{"formula": "amorphous In-Ga-Zn oxide (In:Ga:Zn = 1:3:6)", "case": "Ga atom (neighbours O at 1.82, 1.83, 1.90 and 1.91 Å; nearest metal Zn at 2.70 Å; 5.14 Å from the defect) at an O vacancy (charge +1; the missing O was bonded to 1 In and 2 Zn; nearest metals In at 2.0 Å, Zn at 2.5 Å, Zn at 2.9 Å, Zn at 2.9 Å and Zn at 3.0 Å)", "xc": "r²SCAN", "remark": "a learned potential made the glass; it may ionize in a larger cell; this form is never the stable one in HSE06", "net s spin on the atom (in its PAW sphere) [electrons]": 0.003, "net p spin on the atom (in its PAW sphere) [electrons]": 0.002, "net d spin on the atom (in its PAW sphere) [electrons]": 0.001}